Calculations on the aqueous conversion of [Cu(H2PO4)(H2O)5]⁺ (octahedral, doublet, ligand bound by 1 phosphoryl O, protonated at phosphoryl O ×2) to [Cu(H2PO4)(H2O)4]⁺ (square pyramidal, doublet, ligand bound by 1 phosphoryl O, protonated at phosphoryl O ×2) (balanced by liquid water; ligand, in any protonation state: phosphate) with ωB97M-V/SMD//B3LYP-D4 with no outer waters (remark: not checked against measurements) yield a standard Gibbs energy difference (products − reactants) at 25 °C of 0.6 kJ mol⁻¹.
With r2SCAN-D4/SMD//B3LYP-D4 with no outer waters, we obtain for the aqueous conversion of [Co(C4H5NO4)(H2O)3] (octahedral, quartet, ligand bound by 1 amine N and 2 carboxyl O) to [Co(C4H5NO4)(H2O)2] (trigonal bipyramidal, quartet, ligand bound by 1 amine N and 2 carboxyl O) (balanced by liquid water; ligand, in any protonation state: iminodiacetate) (remark: not checked against measurements) a standard Gibbs energy difference (products − reactants) at 25 °C of 9.1 kJ mol⁻¹.
With LC-ωPBE-D3(BJ)/SMD//B3LYP-D4 with no outer waters, we obtain for the aqueous conversion of [Fe(C2H3O2)(OH)(H2O)4]⁺ (octahedral, sextet, ligand bound by 1 carboxyl O) to [Fe(C2H3O2)(OH)(H2O)3]⁺ (octahedral, sextet, ligand bound by 2 carboxyl O) (balanced by liquid water; ligand, in any protonation state: acetate) (remark: not checked against measurements) a standard Gibbs energy difference (products − reactants) at 25 °C of -5.4 kJ mol⁻¹.
With ωB97M-V/SMD//B3LYP-D4 with 12 explicit outer waters and a learned potential's vibrations, we obtain for the aqueous conversion of [Pb(NH3)(H2O)5]²⁺ (pentagonal pyramidal, singlet) to [Pb(NH3)(H2O)4]²⁺ (square pyramidal, singlet) (mass-balanced with liquid-phase water) (remark: not checked against measurements; unsure by about 10 kJ/mol) a standard Gibbs energy difference (products − reactants) at 25 °C of 18.0 kJ mol⁻¹.
With ωB97M-V/SMD//B3LYP-D4 with no outer waters, we obtain for the aqueous conversion of [As(OH)2(H2O)]⁺ (trigonal pyramidal, singlet) to [As(OH)2(H2O)2]⁺ (seesaw, singlet) (mass-balanced with liquid-phase water) (remark: not checked against measurements) a standard Gibbs energy difference (products − reactants) at 25 °C of 5.7 kJ mol⁻¹.
With r2SCAN-D4/SMD//B3LYP-D4 with no outer waters, we obtain for the aqueous conversion of [Y(HO2)2(H2O)5]⁺ (distorted tricapped trigonal prismatic, singlet, ligand bound by 2 O and 2 OH, protonated at coordinated O ×2) to [Y(HO2)2(H2O)4]⁺ (dodecahedral, singlet, ligand bound by 2 O and 2 OH, protonated at coordinated O ×2) (balanced by liquid water; ligand, in any protonation state: peroxide) (remark: not checked against measurements) a standard Gibbs energy difference (products − reactants) at 25 °C of -10.3 kJ mol⁻¹.
With ωB97M-V/SMD//B3LYP-D4 with no outer waters, we obtain for the aqueous conversion of [In(C5HF6O2)(H2O)4]²⁺ (octahedral, singlet, ligand bound by 2 carbonyl O) to [In(C5HF6O2)(H2O)6]²⁺ (square antiprismatic, singlet, ligand bound by 2 carbonyl O) (balanced by liquid water; ligand, in any protonation state: hexafluoroacetylacetonate) (remark: not checked against measurements) a standard Gibbs energy difference (products − reactants) at 25 °C of 20.2 kJ mol⁻¹.
Calculations on the aqueous conversion of [Hf(C2O4)(H2O)6]²⁺ (square antiprismatic, singlet, ligand bound by 2 carboxyl O) to [Hf(C2O4)(H2O)5]²⁺ (capped trigonal prismatic, singlet, ligand bound by 2 carboxyl O) (balanced by liquid water; ligand, in any protonation state: oxalate) with PBE0-D3(BJ)/SMD//B3LYP-D4 with no outer waters (remark: not checked against measurements) yield a standard Gibbs energy difference (products − reactants) at 25 °C of 5.7 kJ mol⁻¹.
Calculations on the aqueous conversion of [Cd(C2H4NO2)(H2O)4]⁺ (octahedral, singlet, ligand bound by 1 amine N and 1 carboxyl O) to [Cd(C2H4NO2)(H2O)5]⁺ (octahedral, singlet, ligand bound by 1 amine N) (balanced by liquid water; ligand, in any protonation state: glycinate) with PBE0-D3(BJ)/SMD//B3LYP-D4 with no outer waters (remark: not checked against measurements) yield a standard Gibbs energy difference (products − reactants) at 25 °C of 27.3 kJ mol⁻¹.
Calculations on the aqueous conversion of [LaF(H2O)8]²⁺ (capped square antiprismatic, singlet) to [LaF(H2O)7]²⁺ (dodecahedral, singlet) (mass-balanced with liquid-phase water) with LC-ωPBE-D3(BJ)/SMD//B3LYP-D4 with no outer waters (remark: not checked against measurements) yield a standard Gibbs energy difference (products − reactants) at 25 °C of -10.7 kJ mol⁻¹.
Calculations on the aqueous conversion of [Sr(OH)2(H2O)6] (distorted square antiprismatic, singlet) to [Sr(OH)2(H2O)4] (trigonal prismatic, singlet) (mass-balanced with liquid-phase water) with PBE0-D3(BJ)/SMD//B3LYP-D4 with no outer waters (remark: not checked against measurements) yield a standard Gibbs energy difference (products − reactants) at 25 °C of 7.6 kJ mol⁻¹.
Calculations on the aqueous conversion of [Ti(C6H4O2)2(H2O)2] (distorted octahedral, singlet, ligand bound by 4 phenolic O) to [Ti(C6H4O2)(C6H5O2)(OH)(H2O)] (octahedral, singlet, ligand bound by 3 phenolic O and 1 phenolic OH, protonated at coordinated phenolic O) (balanced by liquid water; ligand, in any protonation state: catecholate) with r2SCAN-D4/SMD//B3LYP-D4 with no outer waters (remark: not checked against measurements) yield a standard Gibbs energy difference (products − reactants) at 25 °C of 3.5 kJ mol⁻¹.
Calculations on the aqueous conversion of [Ce(HO2)(H2O)7]³⁺ (distorted capped square antiprismatic, singlet, ligand bound by 1 O and 1 OH, protonated at coordinated O) to [Ce(HO2)(H2O)8]³⁺ (bicapped square antiprismatic, singlet, ligand bound by 1 O and 1 OH, protonated at coordinated O) (balanced by liquid water; ligand, in any protonation state: peroxide) with ωB97M-V/SMD//B3LYP-D4 with no outer waters (remark: not checked against measurements) yield a standard Gibbs energy difference (products − reactants) at 25 °C of 18.4 kJ mol⁻¹.
With PBE0-D3(BJ)/SMD//B3LYP-D4 with no outer waters, we obtain for the aqueous conversion of [In(C2H8N2)2(H2O)2]³⁺ (octahedral, singlet, ligand bound by 4 amine N) to [In(C2H8N2)(C2H9N2)(OH)(H2O)2]³⁺ (octahedral, singlet, ligand bound by 3 amine N, protonated at amine N) (balanced by liquid water; ligand, in any protonation state: ethylenediamine) (remark: not checked against measurements) a standard Gibbs energy difference (products − reactants) at 25 °C of 16.3 kJ mol⁻¹.
With PBE0-D3(BJ)/SMD//B3LYP-D4 with no outer waters, we obtain for the aqueous conversion of [Ti(NH3)(OH)4] (trigonal bipyramidal, singlet) to [Ti(NH3)(OH)4(H2O)] (octahedral, singlet) (mass-balanced with liquid-phase water) (remark: not checked against measurements) a standard Gibbs energy difference (products − reactants) at 25 °C of 14.9 kJ mol⁻¹.
Calculations on the aqueous conversion of [Hg(NH2OH)(H2O)5]²⁺ (octahedral, singlet, ligand bound by 1 amine N, protonated at O on N) to [Hg(NH2OH)(H2O)3]²⁺ (seesaw, singlet, ligand bound by 1 amine N, protonated at O on N) (balanced by liquid water; ligand, in any protonation state: hydroxylamine) with ωB97M-V/SMD//B3LYP-D4 with 12 explicit outer waters and a learned potential's vibrations (remark: not checked against measurements; unsure by about 10 kJ/mol) yield a standard Gibbs energy difference (products − reactants) at 25 °C of 3.0 kJ mol⁻¹.
Calculations on the aqueous conversion of [Zn(C3H6NO2)(H2O)4]⁺ (octahedral, singlet, ligand bound by 1 amine N and 1 carboxyl O) to [Zn(C3H6NO2)(H2O)3]⁺ (trigonal bipyramidal, singlet, ligand bound by 1 amine N and 1 carboxyl O) (balanced by liquid water; ligand, in any protonation state: β-alaninate) with LC-ωPBE-D3(BJ)/SMD//B3LYP-D4 with no outer waters (remark: not checked against measurements) yield a standard Gibbs energy difference (products − reactants) at 25 °C of 1.7 kJ mol⁻¹.
Calculations on the aqueous conversion of [Ni(C6H5O7)(OH)(H2O)2]²⁻ (octahedral, triplet, ligand bound by 1 alcohol OH and 2 carboxyl O, protonated at coordinated alcohol O) to [Ni(C6H5O7)(OH)(H2O)]²⁻ (square pyramidal, triplet, ligand bound by 1 alcohol OH and 2 carboxyl O, protonated at coordinated alcohol O) (balanced by liquid water; ligand, in any protonation state: citrate) with LC-ωPBE-D3(BJ)/SMD//B3LYP-D4 with no outer waters (remark: not checked against measurements) yield a standard Gibbs energy difference (products − reactants) at 25 °C of 5.1 kJ mol⁻¹.
With ωB97M-V/SMD//B3LYP-D4 with no outer waters, we obtain for the aqueous conversion of [Zr(C2H2O3)(OH)2(H2O)3] (distorted pentagonal bipyramidal, singlet, ligand bound by 1 alcohol O and 1 carboxyl O) to [Zr(C2H3O3)(OH)3(H2O)] (octahedral, singlet, ligand bound by 1 alcohol OH and 1 carboxyl O, protonated at coordinated alcohol O) (balanced by liquid water; ligand, in any protonation state: glycolate) (remark: not checked against measurements) a standard Gibbs energy difference (products − reactants) at 25 °C of -11.1 kJ mol⁻¹.
Calculations on the aqueous conversion of [PbCl(H2O)3]⁺ (seesaw, singlet) to [PbCl(H2O)4]⁺ (square pyramidal, singlet) (mass-balanced with liquid-phase water) with ωB97M-V/SMD//B3LYP-D4 with 12 explicit outer waters and a learned potential's vibrations (remark: not checked against measurements; unsure by about 10 kJ/mol) yield a standard Gibbs energy difference (products − reactants) at 25 °C of 8.0 kJ mol⁻¹.
With r2SCAN-D4/SMD//B3LYP-D4 with no outer waters, we obtain for the aqueous conversion of [Ti(C2H3O2)(OH)3(H2O)] (distorted octahedral, singlet, ligand bound by 2 carboxyl O) to [Ti(C2H3O2)(OH)3] (trigonal bipyramidal, singlet, ligand bound by 2 carboxyl O) (balanced by liquid water; ligand, in any protonation state: acetate) (remark: not checked against measurements) a standard Gibbs energy difference (products − reactants) at 25 °C of 6.6 kJ mol⁻¹.
Calculations on the aqueous conversion of [WO2(C2H3O2)(OH)2(H2O)]⁻ (distorted octahedral, singlet, ligand bound by 1 carboxyl O) to [WO2(C2H3O2)(OH)2]⁻ (trigonal bipyramidal, singlet, ligand bound by 1 carboxyl O) (balanced by liquid water; ligand, in any protonation state: acetate) with r2SCAN-D4/SMD//B3LYP-D4 with no outer waters (remark: not checked against measurements) yield a standard Gibbs energy difference (products − reactants) at 25 °C of 0.7 kJ mol⁻¹.
Calculations on the aqueous conversion of [Mn(NH2OH)(H2O)5]²⁺ (octahedral, sextet, ligand bound by 1 O on N, protonated at amine N) to [Mn(NH2OH)(H2O)5]²⁺ (octahedral, sextet, ligand bound by 1 O on NH, protonated at coordinated O on N) (ligand, in any protonation state: hydroxylamine) with PBE0-D3(BJ)/SMD//B3LYP-D4 with no outer waters (remark: not checked against measurements) yield a standard Gibbs energy difference (products − reactants) at 25 °C of 11.7 kJ mol⁻¹.
With r2SCAN-D4/SMD//B3LYP-D4 with no outer waters, we obtain for the aqueous conversion of [CoF(OH)(H2O)4] (octahedral, quartet) to [CoF(OH)(H2O)3] (trigonal bipyramidal, quartet) (balanced by liquid water) (remark: not checked against measurements) a standard Gibbs energy difference (products − reactants) at 25 °C of -2.6 kJ mol⁻¹.
With PBE0-D3(BJ)/SMD//B3LYP-D4 with no outer waters, we obtain for the aqueous conversion of [WO2(C6H5O3)(OH)(H2O)] (distorted octahedral, singlet, ligand bound by 1 carbonyl O and 1 phenolic O) to [WO2(C6H5O3)(OH)] (trigonal bipyramidal, singlet, ligand bound by 1 carbonyl O and 1 phenolic O) (balanced by liquid water; ligand, in any protonation state: maltolate) (remark: not checked against measurements) a standard Gibbs energy difference (products − reactants) at 25 °C of 5.4 kJ mol⁻¹.
Calculations on the aqueous conversion of [Ge(C2H3O2)(C2H4O2)(OH)3] (trigonal bipyramidal, singlet, ligand bound by 2 carboxyl O, protonated at carboxyl O) to [Ge(C2H3O2)2(OH)2] (octahedral, singlet, ligand bound by 4 carboxyl O) (balanced by liquid water; ligand, in any protonation state: acetate) with ωB97M-V/SMD//B3LYP-D4 with no outer waters (remark: not checked against measurements) yield a standard Gibbs energy difference (products − reactants) at 25 °C of 4.8 kJ mol⁻¹.
With ωB97M-V/SMD//B3LYP-D4 with no outer waters, we obtain for the aqueous conversion of [Ce(SO4)(OH)(H2O)6] (dodecahedral, doublet, ligand bound by 1 sulfuryl O) to [Ce(SO4)(OH)(H2O)4] (octahedral, doublet, ligand bound by 1 sulfuryl O) (balanced by liquid water; ligand, in any protonation state: sulfate) (remark: not checked against measurements) a standard Gibbs energy difference (products − reactants) at 25 °C of 6.0 kJ mol⁻¹.
Calculations on the aqueous conversion of [In(C4H4O6)(OH)(H2O)2] (distorted octahedral, singlet, ligand bound by 1 alcohol OH and 2 carboxyl O, protonated at alcohol O and coordinated alcohol O) to [In(C4H4O6)(OH)(H2O)3] (octahedral, singlet, ligand bound by 1 alcohol OH and 1 carboxyl O, protonated at alcohol O and coordinated alcohol O) (balanced by liquid water; ligand, in any protonation state: L-tartrate) with LC-ωPBE-D3(BJ)/SMD//B3LYP-D4 with no outer waters (remark: not checked against measurements) yield a standard Gibbs energy difference (products − reactants) at 25 °C of 14.9 kJ mol⁻¹.
Calculations on the aqueous conversion of [Zn(SO4)(OH)(H2O)4]⁻ (octahedral, singlet, ligand bound by 1 sulfuryl O) to [Zn(SO4)(OH)(H2O)2]⁻ (tetrahedral, singlet, ligand bound by 1 sulfuryl O) (balanced by liquid water; ligand, in any protonation state: sulfate) with ωB97M-V/SMD//B3LYP-D4 with no outer waters (remark: not checked against measurements) yield a standard Gibbs energy difference (products − reactants) at 25 °C of -15.6 kJ mol⁻¹.
Calculations on the aqueous conversion of [In(HO2)2(H2O)5]⁺ (capped octahedral, singlet, ligand bound by 2 O, protonated at O ×2) to [In(HO2)2(H2O)4]⁺ (octahedral, singlet, ligand bound by 2 O, protonated at O ×2) (balanced by liquid water; ligand, in any protonation state: peroxide) with r2SCAN-D4/SMD//B3LYP-D4 with no outer waters (remark: not checked against measurements) yield a standard Gibbs energy difference (products − reactants) at 25 °C of -13.3 kJ mol⁻¹.
With PBE0-D3(BJ)/SMD//B3LYP-D4 with no outer waters, we obtain for the aqueous conversion of [Co(C2H8N2)2(H2O)2]²⁺ (octahedral, quartet, ligand bound by 4 amine N) to [Co(C2H8N2)2(H2O)]²⁺ (square pyramidal, doublet, ligand bound by 4 amine N) (balanced by liquid water; ligand, in any protonation state: ethylenediamine) (remark: not checked against measurements) a standard Gibbs energy difference (products − reactants) at 25 °C of 22.2 kJ mol⁻¹.
With r2SCAN-D4/SMD//B3LYP-D4 with no outer waters, we obtain for the aqueous conversion of [CoF2(OH)(H2O)3] (octahedral, singlet) to [CoF2(OH)(H2O)2] (trigonal bipyramidal, quintet) (mass-balanced with liquid-phase water) (remark: not checked against measurements; a closed shell was kept, though an open one is lower) a standard Gibbs energy difference (products − reactants) at 25 °C of -11.1 kJ mol⁻¹.